Computed values

Li3Mn2HfSe6 [C2/m] | DFT-HSE06 | calculated energy gap: 0.00 eV